First-principles data

actinium dihydride (111) (Fm-3m)/CaZn2As2(0001) (P-3m1) Schottky contact by r2SCAN+rVV10 with HSE06 band edges (remark: this method failed a lab check: a barrier's change between two metals on one substrate) => electron barrier 0.62 eV, hole barrier 0.60 eV